Calculated properties

crystal	system	theory	remark	result
amorphous indium gallium zinc oxide with an atomic ratio of In:Ga:Zn = 1:1:4	Zn atom (bonded to 5 O at 2.02 to 2.33 Å), quenched sample no. 1, free of defects	HSE06 on r²SCAN geometries	such values missed their lab check; a learned potential made the glass	⁶⁷Zn NQCC (C_Q) 8.4 MHz
bilayer of a-HfO₂ on top of a-Al₂O₃	O atom (bonded to 1 Al at 1.74 Å and 2 Hf at 1.99 to 2.76 Å; 3.2 Å from the defect's centre; 1.3 Å into the amorphous Al2O3 from the interface) at an O vacancy (charge -2; 0.5 Å into the amorphous Al2O3 from the interface) in a stack	HSE06 ΔSCF	atoms' shifts narrowly missed their lab check; one small model of the interface; the band offset between the layers probably has the wrong sign	O 1s XPS peak shift toward higher binding energy from the average position inside the amorphous HfO₂ before the defect is introduced -0.35 eV
aqueous oxidation of the Si-P bond of SiH2(OH)-PH2 (a cluster model of phosphorus-doped silicon) by peracetic acid	multistep oxidation in 1 M etchant with 3 extra explicit solvent waters	ωB97M-V/C-PCM//B3LYP-D4	this method missed its lab check; B3LYP-D4 and ωB97M-V disagree, so the saddle may be misplaced	ΔG‡ at 25 °C (maximum rise in G from the reactants or any prior minimum) 92.1 kJ mol⁻¹; log10 of the reaction rate per bond in 1/s from the Eyring equation at 25 °C with 1 M etchant -3.3
the reaction chain-C6* → CCCCC* + C* on Mo(110)	chain-C6: a chain of bare carbon atoms	harmonic transition-state theory on RPBE//rev-vdW-DF2	-	decadic logarithm of the forward rate coefficient in s⁻¹ at 200 °C -1.9; decadic logarithm of the forward rate coefficient in s⁻¹ at 300 °C 0.8; decadic logarithm of the forward rate coefficient in s⁻¹ at 400 °C 2.7; 300 °C reverse rate constant per site at unit coverages, log10(k/s⁻¹) 0.7
F on O's site in amorphous Ga-Zn oxide (Ga:Zn = 2:1)	at an O site originally bonded to Ga at 1.80 Å, Ga at 1.84 Å, Zn at 2.13 Å, Fermi level at the conduction band minimum, against ½F2 and ½O2	DD-PBE0	a learned potential made the glass; not checked against measurements; one site in one model	formation energy at charge +1 0.08 eV
initially bare amorphous InGaZnO₄ surface after substitution of 2 Cl for each of 3.4 O atoms per nm²	surface unit cell of 1.16 nm²	RPBE//r²SCAN+rVV10	a rebuilt layer, which a real surface needn't reach; one patch of a glass that a learned potential made	vacuum potential energy step change from the unmodified surface, relative to the deep-slab potential 0.51 eV
bixbyite In₂O₃	Arᵢ, at the lowest point of the migration energy curve	r²SCAN	not checked against measurements	minimum principal component of the elastic dipole tensor for q = 0 (positive = expansive) 11.1 eV; P2 (q = 0), elastic dipole tensor eigenvalue with P1 ≤ P2 ≤ P3 (positive for expansion) 28.2 eV; largest principal value of the elastic dipole tensor in charge state 0 (positive for lattice expansion) 28.2 eV
TiI₄ + TiCl₄ → TiClI₃ + TiCl₃I ligand-exchange transition state in the gas phase	step 1 of 2 on the singlet surface	ωB97X-D3(BJ)	-	scissile Ti–I bond distance 2.55 Å; Mayer bond order of the reaction's scissile Ti–I bond 1.10; scissile Ti–Cl bond distance 2.21 Å; Mayer bond order of the reaction's scissile Ti–Cl bond 1.01; r(Ti–Cl) for the bond made in the reaction 3.15 Å; MBO of the Ti–Cl bond that forms in the reaction 0.13